According to PBE0-D3(BJ), gaseous Zn(SH)2 has a Zn-L bond length (L bound through S) of 2.144 angstrom, a partial charge on the central Zn from IAO population analysis of 1.21 e and a Bader charge of the central Zn atom of 0.87 e.
At the rev-vdW-DF2 level, the reaction CH2CN* + O* → CHCN* + OH* on the Cu(111) surface (remark: not checked against measurements) shows a reaction energy for separately adsorbed reactants and products of 0.01 eV.
According to RPBE//rev-vdW-DF2, the O-transfer step from adsorbed CHCHO to the Co(0001) surface, CHCHO* → C2H2* + O* (remark: not checked against measurements) has a reaction energy for separately adsorbed reactants and products of -0.93 eV.
According to binary-encounter-Bethe (BEB) theory on Hartree-Fock orbitals with an ωB97M-V threshold, gaseous TiCl4(PMe3) (name: tetrachloro(trimethylphosphine)titanium) (remark: not checked against measurements; Hartree-Fock's electronic state may differ from DFT's) has a maximum total EI cross section of 26.5 Å² and an electron energy E_max at peak ionization cross section of 72 eV.
At the r²SCAN+rVV10 level, the reaction Si-H + H2 → Si-H + H2 of one molecule with one Si-H bond in a-Si:H with 10 at.% H (H12Si108 model) (at one 1.5 Å bond picked as typical, with the attacked Si bonded to H at 1.50, Si at 2.38, Si at 2.39 and Si at 2.41 Å, and the leaving H to 1 Si, before the molecule comes) (remark: a learned potential made the glass) shows an atoms-in-molecules (AIM) charge on the Si undergoing attack of 0.58 e and an AIM charge on the departing hydrogen atom of -0.64 e.
At the ωB97M-V/SMD//B3LYP-D4 level, Si-N bond breaking in silicon nitride (modeled by the cluster Si(NHSiH3)2(OH)-NHSiH3) by an aqueous etchant of HF plus H3PO4 (reactants plus 3 explicit H2O, preformed etchant complex conc. 1 M, associative mechanism) (remark: this method missed its lab check) shows a product-complex free energy at 25 °C, referenced to the free reactants of -37.2 kJ mol⁻¹.
According to RPBE//rev-vdW-DF2, CH2CCHCCH* on Si-terminated PtSi(011) (setting with b < a < c) (remark: the same calculation in rev-vdW-DF2 missed its lab check) has an E_ads (negative if bound) of -2.44 eV and an energy of formation from CH4(g) and H2(g) of 7.20 eV.
According to r²SCAN, an O atom (bonded to 1 In and 3 Zn; 3.15 Å from the defect) at an O vacancy holding one H (charge -1; as H on metal; the missing O was bonded to 4 Zn; nearest metals Zn at 1.9 Å, Zn at 2.1 Å, Zn at 2.1 Å, Zn at 2.8 Å and Zn at 3.0 Å) in amorphous In-Ga-Zn-O (In:Ga:Zn = 1:1:4) (remark: such values missed their lab check; a learned potential made the glass; it may ionize in a larger cell; metals trap two of the electrons, and in HSE06 such forms are almost never as stable as charge +1; the sign means little, as η is near 1) has a ¹⁷O QCC (C_Q) of -3.58 MHz and a quadrupole asymmetry parameter η of 0.91.
At the optB88-vdW//rev-vdW-DF2 level, SiN adsorbed on Ru(10-15) (remark: the same calculation in rev-vdW-DF2 missed its lab check) shows a formation energy (gas-phase references: NH3, SiH4, H2) of -1.80 eV.
At the one-shot HSE06 on r²SCAN+rVV10 orbitals and geometries level, a free-standing ZrO2 slab (parent phase: polar orthorhombic Pca21, orientation: (001), cation layers: 6) (polar axis [001], 27 Å² surface cell with 1 × (N substituted for O on the P+ surface, H⁺ adsorbed on the P− surface)) (remark: this method missed its lab check; sensitive to the arrangement of H; the k-mesh can miss a band edge) shows an ionization energy (IE) from the bulk VBM at the face with positive polarization charge of 8.86 eV and a bulk-based ionization potential (IP) of the negative polar face of 7.52 eV.
According to transition-state theory on optB88-vdW//r²SCAN+rVV10, HfCl4 adsorbed on a full inhibitor layer of pentanenitrile (bound by BuCN → C5H8N* + ½ H2; 2.7 per nm²) on clean W(110) surface (lateral cell area: 1.48 nm²) (remark: not checked against measurements; it binds more strongly between the inhibitors; rates may be too high at low temperature; with estimated vibrations) has an Arrhenius parameter Ea of molecular desorption at 250 °C of 0.51 eV, a decadic logarithm of the molecular desorption rate constant in s⁻¹ at 150 °C of 10.4, a decadic logarithm of the molecular desorption rate constant in s⁻¹ at 250 °C of 11.5 and a decadic logarithm of the molecular desorption rate constant in s⁻¹ at 350 °C of 12.3.
At the r²SCAN level, a C–C defect pair (C_Al–C_Al) in corundum (aluminum oxide) (charge -4, C1 symmetry, local vibrational mode: the highest of 5, shared by the defect's C and C) (remark: its lab check passed, but had no case like this) shows a harmonic vibrational frequency of 1847 cm^-1, a harmonic vibrational frequency with carbon-13 substituted for both of the defect's carbon-12 atoms of 1778 cm^-1 and a harmonic LVM frequency with one ¹⁶O located 1.31 Å from the defect C replaced by ¹⁸O of 1844 cm^-1.
According to r²SCAN+rVV10, a freestanding HfO2 membrane with (100) faces and 8 cation layers, derived from the tetragonal P42/nmc polymorph (indexed with a = 3.6 Å, b = 3.6 Å, c = 5.2 Å, coverage of 4 H2O per 37 Å² on each surface) (remark: the same calculation in HSE06 missed its lab check; it may have no barrier to the lower form; some molecules are loosely bound and turn easily; sensitive to the arrangement of H; only metastable; the k-mesh can miss a band edge) has an IP (bulk VBM, higher-vacuum-level side) of 7.36 eV and an ionization energy (IE) from the bulk VBM to the lower of the two faces' vacuum levels of 6.77 eV.
According to r²SCAN, InAs (space group F-43m) doped with 2.8×10²⁰ cm⁻³ Sn occupying 1.56% of the In sublattice (regular array of uncharged dopant atoms, r2SCAN+rVV10-optimized cell of the undoped host, spin-orbit effects omitted) (remark: not checked against measurements) has a root-mean-square matrix element for electron scattering by dopants, multiplied by the cell volume, at wavevector transfer 0.45 Å⁻¹ and 1.25 eV from the band edge of 160 eV Å³.
At the ωB97X-D3(BJ) level, gaseous Cr(acac)⁻ (septet, anion of: (acetylacetonato)chromium) shows a charge on the Cr atom from Hirshfeld population analysis (HPA) of -0.41 e, a Hirshfeld partial charge on the acetylacetonate (acac) group of -0.59 e, a net Hirshfeld spin population at the Cr site of 5.78 and a Hirshfeld spin population on the acetylacetonato ligand of 0.22.
According to LAK on r²SCAN geometries, a Zn atom (bonded to 5 O; to 4 O without the defect; 3.34 Å from the defect) at an O vacancy (charge +2; the missing O was bonded to 2 In and 2 Zn; nearest metals In at 2.1 Å, Zn at 2.6 Å, Zn at 2.6 Å, In at 2.7 Å and Zn at 3.2 Å) in amorphous In-Zn oxide (In:Zn = 1:3) (remark: such values missed their lab check; a learned potential made the glass; includes a lasting rearrangement of the glass) has a nuclear quadrupole coupling constant C_Q of ⁶⁷Zn of 31.1 MHz.
According to r²SCAN+rVV10, the antipolar Pbca phase of HfO2 with 12.5% cation-site Al and 6.25% anion-site F substitution (unstressed, disorder represented by a single Hf28Al4O60F4 quasirandom cell) has an average volume per cation of 32.55 Å3.
At the ωB97M-V//ωB97X-D3(BJ) level, the gas-phase dissociative electron attachment e⁻ + GeMeI2 → GeI2 + CH3⁻ (remark: not checked against measurements) shows a thermochemical threshold Eth(0 K) of 1.37 eV.
At the HSE level, an As substitutional on N in beta-silicon nitride (3-fold Si-coordinated N site, mean distance 1.74 Å, total magnetic moment 0 μB for q = -2 and 1 μB for q = -3) (remark: it has rearranged away from the named sites; one charge is never the lowest (negative U)) shows a transition level ε(−2/−3) measured from the VBM of 5.21 eV and a transition level ε(−2/−3) measured down from the CBM of 0.56 eV.
At the harmonic transition-state theory on RPBE//rev-vdW-DF2 level, the H-transfer step from adsorbed CH2C(CH)N to the Mo(111) surface, CH2C(CH)N* → CHC(CH)N* + H* shows a log10(k1/s⁻¹), forward step, T = 200 °C of 4.6, a log10(k1/s⁻¹), forward step, T = 300 °C of 6.1, a log10(k1/s⁻¹), forward step, T = 400 °C of 7.1 and a log10 of the reverse rate constant in s⁻¹ at 300 °C, per site at unit coverages of 3.4.
At the ωB97X-D3(BJ) level, gaseous ZrCl(OH) (name: chloro(hydroxo)zirconium) (remark: a ground state's spin is unsure) shows a zero-point energy correction of 0.370 eV.
According to PBEsol + Boltzmann transport with a constant relaxation time, tetragonal CdCu2Ca5 (No. 140) (relaxed using the r2SCAN functional) (remark: the same calculation in r2SCAN missed its lab check on Hall coefficients for a constant mean free path; a component's sign depends on the scattering that is assumed) has a normal Hall coefficient at 295 K (low field along a, negative for n-type conduction) of -3.62 ×10⁻¹⁰ m³/C, an initial slope dρ_H/dB of the ordinary Hall resistivity at 295 K for B ∥ c (negative if electron-like) of -2.48 ×10⁻¹⁰ m³/C and an ordinary ⟨RH⟩ (295 K, B → 0, orientation average) of -3.25 ×10⁻¹⁰ m³/C.
At the HSE06 on r²SCAN geometries level, SiGe (F-43m) with a substitutional thallium concentration of 1.5×10²¹ cm⁻³ (6.25% of the silicon sublattice) (non-SOC calculation, ordered alloy host at its undoped r2SCAN lattice constants, periodic neutral impurity array) (remark: this method missed its lab check; the mass is rough, as the band is strongly mixed) shows a hole conductivity effective mass of 0.355 m₀ and an intraband plasma frequency of 2.39 eV.
According to r²SCAN+rVV10, atomic F adsorbed on α-quartz SiO2(0001) with 9.7 F per nm² (coverage of 0.70 × 10¹⁴ cm⁻²) (remark: a bond of the surface opens) has a sum of the net atomic Bader charges over the adsorbate of -0.85 e, a shift in the local vacuum level above the surface upon adsorption of 0.02 eV and an absolute Hirshfeld spin moment of the adsorbate of 0.00 μ_B.
According to binary-encounter-Bethe (BEB) theory on Hartree-Fock orbitals with an ωB97M-V threshold, gaseous BMe(OMe)2 (name: dimethoxy(methyl)borane) (remark: not checked against measurements) has a maximum total EI cross section of 12.8 Å² and an electron energy E_max at peak ionization cross section of 84 eV.
At the r²SCAN-D4//ωB97X-D3(BJ) level, the gas-phase dissociative electron attachment e⁻ + Ga(allyl)Me → Ga(allyl) + CH3⁻ (remark: not checked against measurements) shows a thermochemical threshold Eth(0 K) of 1.24 eV.
According to rev-vdW-DF2//r²SCAN+rVV10, the etch step *Al + *NH2 + HF(g) + HF(g) → *Al-F + HF(g) + NH3(g) (HF turning NH2 into NH3, with a second HF as the proton's relay) on (0001)-oriented AlN whose top aluminum layer is 75% NH2-capped and 25% NH3-capped (periodic slab with a lateral area of 1.00 nm²) (remark: not checked against measurements; a higher saddle may lie on the way; the polar slab has an unscreened field; the saddle covers only a later part of the step) has a forward barrier from the starting geometry of the path of 1.81 eV and a relative TS energy (separated reactants = 0) of 0.21 eV.
According to HSE, free-standing pentagonal PdSe2 ML with Ru on one Pd site (remark: such sites, shapes and spins missed their lab check) has a total spin magnetization for charge state +1 of 3 μ_B, a minimum Ru–Se distance for defect charge +1 of 2.41 angstrom, a Bader (QTAIM) charge of the Ru atom, q = +1 of 0.62 e, a total spin magnetization for charge state 0 of 2 μ_B, a minimum Ru–Se distance for defect charge 0 of 2.43 angstrom and a Bader (QTAIM) charge of the Ru atom, q = 0 of 0.54 e.
At the r²SCAN+rVV10 level, single Cr atom on freestanding 1T-ZrS2 monolayer with one S vacancy in the top S layer (remark: this method missed its lab check) shows a maximum binding energy over all sites, relative to the free atom (positive = bound) of 2.75 eV, a relative energy of the permeation transition state (reference: isolated atom) of 0.01 eV, an energy of the Cr atom at its global minimum site, bulk Cr as reference of 1.00 eV, an energy relative to bulk Cr at the transition state for passing through of 3.76 eV, a ΔE_min (ref. adatom on pristine sheet) of 0.02 eV and an energy at the through-sheet saddle point with respect to an adatom on the defect-free sheet of 2.78 eV.
According to r²SCAN+rVV10//rev-vdW-DF2, the SiH2CH2CHCH2* → SiHCH2CHCH2* + H* step on the Ni-terminated δ-Ni2Si(100) slab (axes b < a < c) (remark: not checked against measurements) has a reaction energy for separately adsorbed reactants and products of 0.47 eV.
At the ωB97X-D3(BJ) level, gaseous Mo(tBu)F5⁻ (doublet, anion of: (tert-butyl)pentafluoromolybdenum) shows a charge on the Mo atom from Hirshfeld population analysis (HPA) of 0.85 e, a Hirshfeld charge of the tBu ligand of -0.34 e, a minimum Hirshfeld charge on a single F atom of -0.34 e, a highest Hirshfeld charge on any F atom of -0.29 e, a net Hirshfeld spin population at the Mo site of 0.84 and a Hirshfeld spin population on the tert-butyl ligand of 0.00.
According to ωB97M-V/C-PCM//B3LYP-D4, the aqueous cleavage of the Ga-O bond of Ga(OH)2(H2O)-OSi(OH)3 (a cluster model of a silicate of Ga) by water (microsolvated by 3 additional waters, hydrolysis in pure water) (remark: this method missed its lab check; the change with temperature is unreliable; rough, as its top isn't a saddle; the metal has fewer neighbors than in many solids, so may react far more easily than its film; the metal may hold too few waters; ωB97M-V's barriers on metals are below measured ones; forms with a further bridge, which can be much lower, were left out) has a common logarithm of the transition-state theory (TST) rate per bond per second in pure water at 80 °C of 7.9 and a common logarithm of the transition-state theory (TST) rate per bond per second in pure water at 160 °C of 7.9.